| Compound | Symmetry | System | Functional | Remark | Smallest-magnitude principal value of the ¹¹⁹Sn hyperfine tensor [MHz] | Intermediate-magnitude principal value of the ¹¹⁹Sn hyperfine tensor [MHz] | A(¹¹⁹Sn) principal value (largest in magnitude) [MHz] |
|---|---|---|---|---|---|---|---|
| rutile SnO2 | #136 | Au-for-Sn substitution, charge -1, spin 1, about D2h symmetry, nucleus: Sn with 6 O at 2.02 to 2.08 Å, 3.73 Å from the atom with the most spin, mean of 4 alike | hybrid DFT (HSE06) | the ground state is unsure; the isotropic part lacks core polarization | -43.4 | -43.4 | -53.3 |